Computed values

compound  space group  theory  p-type Fermi-level pinning energy relative to the valence band maximum [eV]  depth of the n-type pinning level below E_C [eV]
Y3BiO3  C2/m, #12  r2SCAN with HSE06 band edges  -1.34  0.22